Calculations on the band of the Si-O stretch of OH bonded to Si (2 modes per cell) at the reacting site before the step Hf-O-H* + SiH(NMe2)3 → Hf-O-SiH(NMe2)2* + HNMe2 (earlier: HfCl4 binds at O-H and loses Cl as HCl, then H2O replaces the grafted group's Cl with OH, releasing HCl (three times)) on low-cristobalite SiO2(101) (single-silanol coverage: 4.9 nm⁻²) (1.6 nm² cell) with rev-vdW-DF2 (remark: not checked against measurements) yield an infrared intensity per cell for polarization perpendicular to the surface of 100 km/mol.
With ωB97X-D3(BJ), we obtain for the transition state for the gas-phase protolysis reaction SiCl(CH3)3 + CH3SH → Si(CH3)3(SCH3) + HCl (singlet path) a d(H–Cl) of the forming bond of 2.21 Å and a forming-bond H-Cl Mayer BO of 0.09.
With DFT-HSE06, we obtain for Pt on the Al site (Pt_{Al}) in alpha-Al2O3 (space group R-3c) (charge -2, spin 1/2, about C1 symmetry, nucleus: Pt with 3 O at 2.01 to 2.12 Å, part of the defect and with the most spin) (remark: transition-metal guests' couplings missed their lab check; this charge is never the stable one; the orbital term is left out, and may be large) an axial component (A∥ − A_iso)/2 of the ¹⁹⁵Pt hyperfine tensor of -279 MHz.
With r²SCAN with a full core hole, we obtain for an O atom (neighbours Ga at 1.81 Å (which has 4 O), Ga at 1.83 Å (4 O), Zn at 2.04 Å (4 O); 2.28 Å from the defect) at an O vacancy (charge +2; the missing O was bonded to 1 Ga and 3 Zn; nearest metals Zn at 2.0 Å, Zn at 2.3 Å, Zn at 2.5 Å, Ga at 3.2 Å and Ga at 3.2 Å) in amorphous oxide of Ga and Zn in the atomic ratio 1:1 (remark: such values missed their lab check; a learned potential made the glass; includes a lasting rearrangement of the glass) an O K-edge XANES onset shift (same atom, with defect minus without) of 0.59 eV and an O K-edge XANES centroid shift (same atom, with defect minus without) of 0.59 eV.
Calculations on perovskite-phase KTaO3 with Nb occupying 2 of the Ta sites in 8 formula units (one quasi-random cell, stress-free, space group Cm, pseudocubic axes a ≤ b ≤ c) with r²SCAN+rVV10 (remark: not checked against measurements; functionals disagree on how polar it is; the cell is polar, so this may be a frozen ferroelectric's response; the soft mode is very sensitive to the pseudopotentials; includes local shifts around the defects) yield a formal-charge ionic polarization of 7.9 μC/cm2.
With RPBE, we obtain for VN (space group Fm-3m) (in tension along [100], other stresses relaxed) (remark: in r2SCAN the structure is unstable, or nearly so, even before it's strained) a true tensile stress at 15% strain of 26.8 GPa and a true tensile stress at 17.5% strain of 26.3 GPa.
With r²SCAN+rVV10, we obtain for the reaction Si-O + H2S → Si-SH + H-O of one molecule with one Si-O bond in a-Si2N2O (at one 1.64 Å bond picked as typical, with the attacked Si bonded to 1 O and 3 N, and the leaving O to 2 Si at an angle of 114° to the bond) (remark: a learned potential made the glass; the highest of 2 saddles; the attacked bond doesn't fully break) a calculated band gap Eg at Γ for the transition structure of 3.25 eV.
With PBEsol on HSE06 geometries, we obtain for the Ta-Ga pair (Ta_{Hf}–Ga_{Hf}) in HfZrO4 (space group Pc) (polar orthorhombic phase, Hf and Zr in alternate (001) planes, charge +1, spin 1/2, about C1 symmetry, nucleus: Ga with 6 O at 1.97 to 2.05 Å, part of the defect, 2.02 Å from the atom with the most spin) (remark: a lower, rearranged state exists) a ⁶⁹Ga quadrupolar coupling constant CQ of 11.3 MHz and a Voronoi atomic spin population ρ of -0.007 electrons.
With HISS, we obtain for a Si dangling bond back-bonded to three Si atoms near the Al2O3/Si(001) interface (0.5 Å into the Si from interface 2, the lower (001) face of Si against Al2O3, total charge 0, reaction: among the atoms of Si-Cl + H2O, a step that breaks Si-Cl, Al-O and O-H and forms Si-O, Al-Cl and O-H) (remark: one path at one site in one model; a more direct path may be much lower; more than one step, with one saddle converged; not checked against measurements) an energy barrier from the initial state to the transition state of 0.60 eV.
With r²SCAN ΔSCF, we obtain for a Zn atom (neighbours O at 1.88, 1.91, 2.01 and 2.31 Å; nearest metal Ga at 2.89 Å; 2.7 Å from the defect) at interstitial H (charge +1; as a hydroxyl; nearest metals Ga at 2.4 Å, Ga at 2.4 Å, Ga at 2.6 Å, Zn at 2.7 Å and Zn at 3.1 Å) in amorphous oxide of Ga and Zn in the atomic ratio 5:1 (remark: not checked against measurements; a learned potential made the glass; without the cell's charged background, about 0.2 eV higher per unit of positive charge) a Zn 2p core-level binding energy shift relative to the Zn average in the defect-free film of 0.66 eV.
With optB88-vdW//rev-vdW-DF2, we obtain for HCO* on CO-precovered Ru(10-15), 8.9 CO nm⁻² (1.35 nm² cell) (remark: the same calculation in rev-vdW-DF2 missed its lab check on clean surfaces; the layer rearranges into a higher form than its reference, and a lower one may exist; the search may have missed a lower arrangement of the layer) an E_form (ref. CH4(g), H2O(g), H2(g)) of 1.57 eV and a ΔΔE_ads vs. clean surface (positive = weaker binding) of 0.86 eV.
With LC-ωPBE-D3(BJ)/SMD//B3LYP-D4, we obtain for the aqueous cleavage of the Sn-O bond of Sn(OH)-OSnOH (a cluster model of SnO) by HCl (3 further explicit waters, etchant at 1 mol/L, its parts already together, a path on which the metal first binds the new group) (remark: this method missed its lab check; no saddle was found, so a constrained structure stands in for it; includes the metal's uptake of water; the metal may hold too few waters; forms with a further bridge, which can be much lower, were left out) a Gibbs free energy of TS2 (Sn–O bond cleavage) relative to the separated reactants at 25 °C of -107.9 kJ mol⁻¹.
With LAK on r²SCAN geometries, we obtain for an O atom (bonded to 2 Ga and 1 Zn; to 2 Ga and 2 Zn without the defect; 3.93 Å from the defect) at interstitial H (charge -1; as H on metal; nearest metals Ga at 1.6 Å, Zn at 1.8 Å, Ga at 3.1 Å, In at 3.2 Å and Ga at 3.3 Å) in amorphous indium gallium zinc oxide with an atomic ratio of In:Ga:Zn = 1:3:2 (remark: such values missed their lab check; a learned potential made the glass; usually not the lowest form at this charge) a ¹⁷O quadrupole coupling constant (C_Q) of 4.40 MHz.
With DD-PBE0 on HSE06 geometries, we obtain for Os on the Al site (Os_{Al}) in w-AlN (charge -2, spin 3/2, about C3v symmetry, nucleus: Al with 4 N at 1.83 to 1.92 Å, 3.09 Å from the atom with the most spin, mean of 6 alike) an e²qQ/h of ²⁷Al of -6.73 MHz and a Voronoi atomic spin population ρ of 0.033 electrons.
With r²SCAN molecular dynamics, we obtain for a primary knock-on sulfur atom in MoS2 (2H polytype, bonded to 3 Mo, 150-atom cell at 0 K, at r2SCAN+rVV10's lattice, kicked about 3° off [10-10], 65° from pointing at a bonded neighbour, on a line that passes 1.4 Å from the Mo atom 3.7 Å ahead, one trajectory after a recoil of 15.7 eV) a potential energy relative to the perfect crystal at 38.71 fs of 9.33 eV, a potential energy relative to the perfect crystal at 61.2 fs of 12.25 eV, a potential energy relative to the perfect crystal at 87.09 fs of 13.43 eV, a potential energy relative to the perfect crystal at 134.46 fs of 10.81 eV, a potential energy relative to the perfect crystal at 198.56 fs of 10.96 eV and a potential energy relative to the perfect crystal at 299.13 fs of 11.00 eV.
With G0W0@ωB97X-D3(BJ)//ωB97X-D3(BJ), we obtain for gaseous SiHMe2 (name: hydridodimethylsilicon) (remark: not checked against measurements) an EB of occupied level 7 (numbered from the HOMO, degenerate levels grouped) of 15.9 eV, an EB of occupied level 8 (numbered from the HOMO, degenerate levels grouped) of 16.5 eV, an EB of occupied level 9 (numbered from the HOMO, degenerate levels grouped) of 22.4 eV and an EB of occupied level 10 (numbered from the HOMO, degenerate levels grouped) of 22.9 eV.
With RPBE//r²SCAN+rVV10, we obtain for the reaction HBr(g) → HBr(surface, split or whole) on initially bare 4H-SiC(11-20), after adsorbing 3.7 HBr per nm² (1.07 nm² cell) (remark: r2SCAN+rVV10 missed its lab check on metals) a mean reaction energy between zero coverage and this coverage of -2.81 eV and a coverage-averaged reaction energy, 0.9 nm⁻² → this coverage of -2.84 eV.
With optB88-vdW//rev-vdW-DF2, we obtain for CH3Br on Si-terminated HfSi(210) (b < c < a setting) (remark: the same calculation in rev-vdW-DF2 missed its lab check on binding energies) an adsorption Gibbs free energy ΔG_ads(T, p) at T = 200 °C and p = 10 Pa, harmonic approximation of 0.21 eV, an adsorption Gibbs free energy ΔG_ads(T, p) at T = 300 °C and p = 10 Pa, harmonic approximation of 0.43 eV and an adsorption Gibbs free energy ΔG_ads(T, p) at T = 400 °C and p = 10 Pa, harmonic approximation of 0.65 eV.
With PBEsol on HSE06 geometries, we obtain for a substitutional W dopant (W_{Ge}) in α-Ge (at the measured lattice, charge -1, spin 1/2, about D2d symmetry, nucleus: Ge with 4 Ge at 2.44 to 2.46 Å, 4.01 Å from the atom with the most spin, mean of 8 alike) (remark: the isotropic part lacks core polarization) an isotropic hyperfine coupling A_iso of the ⁷³Ge nucleus of -2.59 MHz and a ⁷³Ge axial hyperfine parameter b (defined by A∥ = a + 2b) of -0.23 MHz.
With LAK with a full core hole on r²SCAN geometries, we obtain for an O atom (neighbours Zn at 1.94 Å (which has 4 O), Zn at 2.02 Å (4 O), In at 2.11 Å (5 O), In at 2.31 Å (5 O); 2.4 Å from the defect) at an O vacancy (charge +2; the missing O was bonded to 2 In and 2 Zn; nearest metals Zn at 2.3 Å, Zn at 2.4 Å, In at 2.4 Å, In at 2.7 Å and Zn at 2.9 Å) in amorphous oxide of In and Zn in the atomic ratio 1:5 (1 eV broadening, energy scale calibrated to ZnO's measured peak) (remark: not checked against measurements; a learned potential made the glass) a X-ray absorption cross-section σ at O K-edge peak 1 of 3 of 1.18 Mb, an O K-edge absorption cross section at the 2nd of 3 peaks of 0.53 Mb and an O K-edge XANES peak cross-section (peak 3 of 3) of 0.44 Mb.
Calculations on the reaction GeH4(g) → GeH3* + H* (dissociative adsorption; GeH3 goes to the Ga atom and H to the Sb atom) at two bonded surface atoms (bare Ga and bare Sb) on clean GaSb(110) (1.58 nm² cell) with r²SCAN+rVV10 yield a difference in zero-point energy between the transition state and the adsorbed state of -0.08 eV, a zero-point vibrational energy (ZPVE) correction to the TS energy, relative to the separated reactants of -0.06 eV, a change in zero-point energy on adsorption, before reaction of 0.02 eV and a ΔE_ZPE of the product state, referenced to the separated reactants of -0.01 eV.
Calculations on the reaction Ti(N(CH3)2)2Cl2* → Ti(CH3NCH2)(N(CH3)2)Cl2* + H* on Si/Ti-terminated Ti5Si3(0001) with optB88-vdW//rev-vdW-DF2 (remark: the same calculation in rev-vdW-DF2 missed its lab check; the program warned about an electronic state; the barrier may be far too high, as the path may not begin at the reactant's lowest pose; it probably has a faster way to split) yield a forward activation barrier from the adsorbed reactant of 0.59 eV and a TS energy vs. gas-phase reactant of -2.87 eV.
Calculations on a Ga atom (bonded to 4 O; 2.89 Å from the defect) at an O vacancy holding two H (charge 0; as two H on metals; the missing O was bonded to 2 In and 1 Ga; nearest metals In at 1.8 Å, In at 2.1 Å, Ga at 2.9 Å, In at 3.2 Å and In at 3.5 Å) in amorphous indium gallium zinc oxide with an atomic ratio of In:Ga:Zn = 10:1:1 with LAK on r²SCAN geometries (remark: such values missed their lab check; a learned potential made the glass) yield a NQCC C_Q for Ga-71 of 21.3 MHz.
With DFT-r2SCAN, we obtain for an O atom (bonded to 1 In and 2 Ga; 3.28 Å from the defect) at an O vacancy holding one H (charge +1; as H on metal; the missing O was bonded to 3 Ga; nearest metals Ga at 1.9 Å, Ga at 2.3 Å, Ga at 2.7 Å, Ga at 2.9 Å and Ga at 2.9 Å) in amorphous oxide of In and Ga in the atomic ratio 1:2 (remark: not checked against measurements; a learned potential made the glass; without the cell's charged background, about 0.2 eV higher per unit of positive charge; with the core hole its sign may differ) an initial-state O 1s binding energy relative to the average for oxygen in the defect-free film of -0.84 eV and an initial-state O 1s core-level shift (CLS) from the same atom's binding energy in the pristine structure of -0.01 eV.